formula	symmetry	theory	result
monoclinic Ge1 Pt1 S4	P2/m, monoclinic	r²SCAN+rVV10	VBM-referenced center of mass of the occupied S 3p partial DOS -3.00 eV
trigonal Ag1 Lu1 Se2	P-3m1, trigonal	r2SCAN	VBM-referenced center of mass of the occupied Se 4p partial DOS -2.73 eV